orthorhombic S4SnV (#74), (110)-oriented surface, thickness t = 4.9 Å by r2SCAN+rVV10 (remark: doubtful) => spin polarization ratio near the Fermi energy 29.63 %